DFT (r2SCAN) gives holmium orthotantalate (space group P2/c, #13) a m_e* (DOS) of 3.1 m_0, a conduction-band effective DOS at room temperature of 1.4e+20 cm^-3, an energy separation between the two lowest conduction bands of 0.12 eV, an effective mass of a hole (m*_h) of 2.3 m_0, a hole DOS effective mass of 2.3 m_0 and an effective valence band density of states (300 K) of 8.9e+19 cm^-3. r2SCAN+rVV10 predicts that cesium thioantimonate(V) (space group Pnma, #62) has a m_e* (DOS) of 0.80 m_0, a conduction-band effective DOS at room temperature of 1.8e+19 cm^-3, an energy separation between the two lowest conduction bands of 0.19 eV, an effective mass of a hole (m*_h) of 11 m_0, a hole DOS effective mass of 7.3 m_0 and an effective valence band density of states (300 K) of 4.9e+20 cm^-3. DFT (r2SCAN) predicts that AgTi2(AsO4)3 (space group R-3c, #167) has a m_e* (DOS) of 8.2 m_0, a conduction-band effective DOS at room temperature of 5.9e+20 cm^-3, an energy separation between the two lowest conduction bands of 0.06 eV, an effective mass of a hole (m*_h) of 5.8 m_0, a hole DOS effective mass of 9.3 m_0 and an effective valence band density of states (300 K) of 7.1e+20 cm^-3. DFT (r2SCAN) gives Mg2TaN3 (space group Cmc21, #36) a m_e* (DOS) of 1.3 m_0, a conduction-band effective DOS at room temperature of 3.6e+19 cm^-3, an energy separation between the two lowest conduction bands of 0.64 eV, an effective mass of a hole (m*_h) of 1.8 m_0, a hole DOS effective mass of 5.5 m_0 and an effective valence band density of states (300 K) of 3.2e+20 cm^-3. r2SCAN+rVV10 predicts that TlInNpCl6 (space group P42nm, #102) has a m_e* (DOS) of 18 m_0, a conduction-band effective DOS at room temperature of 1.9e+21 cm^-3, an E(next same-spin CB) − E(lowest CB) of 0.00 eV, an effective mass of a hole (m*_h) of 1.4 m_0, a hole DOS effective mass of 1.3 m_0 and an effective valence band density of states (300 K) of 3.9e+19 cm^-3. DFT (r2SCAN) predicts that Ba5Ru2O10 (space group P63/mmc, #194) has a m_e* (DOS) of 3.8 m_0, a conduction-band effective DOS at room temperature of 1.9e+20 cm^-3, an E(next same-spin CB) − E(lowest CB) of 0.00 eV, an effective mass of a hole (m*_h) of 24 m_0, a hole DOS effective mass of 14 m_0 and an effective valence band density of states (300 K) of 1.2e+21 cm^-3. r2SCAN+U predicts that Ni2Sc2O7 (space group Fd-3m, #227) has a m_e* (DOS) of 1.6 m_0, a conduction-band effective DOS at room temperature of 5.2e+19 cm^-3, an energy separation between the two lowest conduction bands of 0.00 eV, an effective mass of a hole (m*_h) of 1.5 m_0, a hole DOS effective mass of 4.6 m_0 and an effective valence band density of states (300 K) of 2.5e+20 cm^-3. DFT (r2SCAN) predicts that KTlCdF4 (space group I4mm, #107) has a m_e* (DOS) of 3.5 m_0, a conduction-band effective DOS at room temperature of 1.6e+20 cm^-3, an energy separation between the two lowest conduction bands of 1.75 eV, an effective mass of a hole (m*_h) of 2.3 m_0, a hole DOS effective mass of 7.5 m_0 and an effective valence band density of states (300 K) of 5.1e+20 cm^-3. r2SCAN+rVV10 gives Tl4ScBr7 (space group C2/m, #12) a m_e* (DOS) of 5.4 m_0, a conduction-band effective DOS at room temperature of 3.2e+20 cm^-3, an energy separation between the two lowest conduction bands of 0.02 eV, an effective mass of a hole (m*_h) of 1.3 m_0, a hole DOS effective mass of 2.0 m_0 and an effective valence band density of states (300 K) of 6.9e+19 cm^-3. r2SCAN+rVV10 predicts that AgGaTeS (space group Cc) has a m_e* (DOS) of 0.13 m_0, a conduction-band effective DOS at room temperature of 1.2e+18 cm^-3, an energy separation between the two lowest conduction bands of 1.21 eV, an effective mass of a hole (m*_h) of 0.42 m_0, a hole DOS effective mass of 0.50 m_0 and an effective valence band density of states (300 K) of 8.8e+18 cm^-3. DFT (r2SCAN) gives Li2HfSe2S (space group Immm, #71) a m_e* (DOS) of 1.4 m_0, a conduction-band effective DOS at room temperature of 4.3e+19 cm^-3, an energy separation between the two lowest conduction bands of 0.72 eV, an effective mass of a hole (m*_h) of 0.35 m_0, a hole DOS effective mass of 0.50 m_0 and an effective valence band density of states (300 K) of 8.9e+18 cm^-3. DFT (r2SCAN) predicts that Al2Cr4Se9 (space group P-3c1) has a m_e* (DOS) of 0.56 m_0, a conduction-band effective DOS at room temperature of 1.1e+19 cm^-3, an E(next same-spin CB) − E(lowest CB) of 0.19 eV, an energy of the opposite-spin conduction band minimum above the CBM of 0.78 eV, an effective mass of a hole (m*_h) of 0.54 m_0 and a hole DOS effective mass of 0.34 m_0. r2SCAN+rVV10 predicts that Na2CeYSe4 (space group P2/m, #10) has a m_e* (DOS) of 0.71 m_0, a conduction-band effective DOS at room temperature of 1.5e+19 cm^-3, an E(next same-spin CB) − E(lowest CB) of 0.02 eV, an energy of the opposite-spin conduction band minimum above the CBM of 0.09 eV, a hole DOS effective mass of 15 m_0 and an effective valence band density of states (300 K) of 1.5e+21 cm^-3. DFT (r2SCAN) gives Ca2YNpO6 (space group R3, #146) a m_e* (DOS) of 9.5 m_0, a conduction-band effective DOS at room temperature of 7.3e+20 cm^-3, an E(next same-spin CB) − E(lowest CB) of 0.01 eV, an energy of the opposite-spin conduction band minimum above the CBM of 0.50 eV, an effective mass of a hole (m*_h) of 36 m_0 and a hole DOS effective mass of 16 m_0. DFT (r2SCAN) predicts that Li4Sr3Sn2N6 (space group C2/m, #12) has a m_e* (DOS) of 0.27 m_0, a conduction-band effective DOS at room temperature of 3.6e+18 cm^-3, an energy separation between the two lowest conduction bands of 1.84 eV, an effective mass of a hole (m*_h) of 1.4 m_0, a hole DOS effective mass of 4.4 m_0 and an effective valence band density of states (300 K) of 2.3e+20 cm^-3. r2SCAN+rVV10 predicts that Ca2SnS4 (space group Cmmm, #65) has a m_e* (DOS) of 0.35 m_0, a conduction-band effective DOS at room temperature of 5.3e+18 cm^-3, an energy separation between the two lowest conduction bands of 1.91 eV, an effective mass of a hole (m*_h) of 0.74 m_0, a hole DOS effective mass of 0.93 m_0 and an effective valence band density of states (300 K) of 2.3e+19 cm^-3. DFT (r2SCAN) predicts that SrCuScSe3 (space group Cmcm, #63) has a m_e* (DOS) of 0.86 m_0, a conduction-band effective DOS at room temperature of 2e+19 cm^-3, an energy separation between the two lowest conduction bands of 0.16 eV, an effective mass of a hole (m*_h) of 0.63 m_0, a hole DOS effective mass of 0.76 m_0 and an effective valence band density of states (300 K) of 1.7e+19 cm^-3. r2SCAN+rVV10 gives C4H3NO4S4 (space group P21/c, #14) a m_e* (DOS) of 8.2 m_0, a conduction-band effective DOS at room temperature of 5.9e+20 cm^-3, an energy separation between the two lowest conduction bands of 0.00 eV, an effective mass of a hole (m*_h) of 3.1 m_0, a hole DOS effective mass of 4.7 m_0 and an effective valence band density of states (300 K) of 2.5e+20 cm^-3. DFT (r2SCAN) gives Li2MnSiS4 (space group Pna21, #33) a m_e* (DOS) of 1.9 m_0, a conduction-band effective DOS at room temperature of 6.6e+19 cm^-3, an E(next same-spin CB) − E(lowest CB) of 0.12 eV, an effective mass of a hole (m*_h) of 5.5 m_0, a hole DOS effective mass of 4.6 m_0 and an effective valence band density of states (300 K) of 2.5e+20 cm^-3. r2SCAN+rVV10 gives BaCaBiI (space group R-3m) a m_e* (DOS) of 1.3 m_0, a conduction-band effective DOS at room temperature of 3.6e+19 cm^-3, an energy separation between the two lowest conduction bands of 0.52 eV, an effective mass of a hole (m*_h) of 5.4 m_0, a hole DOS effective mass of 9.1 m_0 and an effective valence band density of states (300 K) of 6.9e+20 cm^-3. DFT (r2SCAN) predicts that Pd3(AsO4)2 (space group P-1, #2) has a m_e* (DOS) of 5.4 m_0, a conduction-band effective DOS at room temperature of 3.1e+20 cm^-3, an energy separation between the two lowest conduction bands of 0.41 eV, an effective mass of a hole (m*_h) of 5.9 m_0, a hole DOS effective mass of 8.4 m_0 and an effective valence band density of states (300 K) of 6.1e+20 cm^-3. r2SCAN+rVV10 gives BaLa2Se4 (space group Cmcm, #63) a m_e* (DOS) of 0.72 m_0, a conduction-band effective DOS at room temperature of 1.5e+19 cm^-3, an energy separation between the two lowest conduction bands of 0.07 eV, an effective mass of a hole (m*_h) of 1.4 m_0, a hole DOS effective mass of 2.7 m_0 and an effective valence band density of states (300 K) of 1.1e+20 cm^-3. DFT (r2SCAN) predicts that Gd5As2O10I (space group C2/m, #12) has a m_e* (DOS) of 2.1 m_0, a conduction-band effective DOS at room temperature of 7.8e+19 cm^-3, an E(next same-spin CB) − E(lowest CB) of 0.06 eV, an effective mass of a hole (m*_h) of 9.5 m_0, a hole DOS effective mass of 13 m_0 and an effective valence band density of states (300 K) of 1.1e+21 cm^-3. r2SCAN+rVV10 predicts that KCeAuS3 (space group Cmcm, #63) has a m_e* (DOS) of 31 m_0, a conduction-band effective DOS at room temperature of 4.4e+21 cm^-3, an energy separation between the two lowest conduction bands of 0.00 eV, an effective mass of a hole (m*_h) of 1.8 m_0, a hole DOS effective mass of 3.6 m_0 and an effective valence band density of states (300 K) of 1.7e+20 cm^-3. r2SCAN+rVV10 predicts that BaSrHgSb2 (space group Cmc21, #36) has a m_e* (DOS) of 0.14 m_0, a conduction-band effective DOS at room temperature of 1.4e+18 cm^-3, an energy separation between the two lowest conduction bands of 0.50 eV, an effective mass of a hole (m*_h) of 0.30 m_0, a hole DOS effective mass of 0.34 m_0 and an effective valence band density of states (300 K) of 5e+18 cm^-3. r2SCAN+rVV10 gives C26H31N3O6 (space group P1, #1) a m_e* (DOS) of 9.7 m_0, a conduction-band effective DOS at room temperature of 7.5e+20 cm^-3, an energy separation between the two lowest conduction bands of 0.95 eV, an effective mass of a hole (m*_h) of 19 m_0, a hole DOS effective mass of 8.9 m_0 and an effective valence band density of states (300 K) of 6.7e+20 cm^-3. r2SCAN+rVV10 gives 1T-hafnium(IV) sulfide a m_e* (DOS) of 2.2 m_0, a conduction-band effective DOS at room temperature of 8e+19 cm^-3, an energy separation between the two lowest conduction bands of 2.72 eV, an effective mass of a hole (m*_h) of 0.79 m_0, a hole DOS effective mass of 2.9 m_0 and an effective valence band density of states (300 K) of 1.3e+20 cm^-3. r2SCAN+rVV10 gives AgPuTeSe (space group C2/m, #12) a m_e* (DOS) of 7.7 m_0, a conduction-band effective DOS at room temperature of 5.3e+20 cm^-3, an E(next same-spin CB) − E(lowest CB) of 0.02 eV, an effective mass of a hole (m*_h) of 1.5 m_0, a hole DOS effective mass of 1.9 m_0 and an effective valence band density of states (300 K) of 6.4e+19 cm^-3. DFT (r2SCAN) gives KMgCl3 (space group Pnma) a m_e* (DOS) of 0.44 m_0, a conduction-band effective DOS at room temperature of 7.3e+18 cm^-3, an energy separation between the two lowest conduction bands of 1.25 eV, an effective mass of a hole (m*_h) of 2.7 m_0, a hole DOS effective mass of 7.0 m_0 and an effective valence band density of states (300 K) of 4.6e+20 cm^-3. r2SCAN+rVV10 predicts that Pt(NH3)2(OH)Cl·H2O (space group P21/c, #14) has a m_e* (DOS) of 9.8 m_0, a conduction-band effective DOS at room temperature of 7.7e+20 cm^-3, an energy separation between the two lowest conduction bands of 0.00 eV, an effective mass of a hole (m*_h) of 47 m_0, a hole DOS effective mass of 23 m_0 and an effective valence band density of states (300 K) of 2.7e+21 cm^-3. DFT (r2SCAN) gives K2AsHF6 (space group P1) a m_e* (DOS) of 5.7 m_0, a conduction-band effective DOS at room temperature of 3.4e+20 cm^-3, an energy separation between the two lowest conduction bands of 1.32 eV, an effective mass of a hole (m*_h) of 7.0 m_0, a hole DOS effective mass of 8.4 m_0 and an effective valence band density of states (300 K) of 6.1e+20 cm^-3. DFT (r2SCAN) gives Bi3AlMo2O12 (space group C2/c) a m_e* (DOS) of 8.6 m_0, a conduction-band effective DOS at room temperature of 6.3e+20 cm^-3, an energy separation between the two lowest conduction bands of 0.00 eV, an effective mass of a hole (m*_h) of 2.6 m_0, a hole DOS effective mass of 4.7 m_0 and an effective valence band density of states (300 K) of 2.6e+20 cm^-3.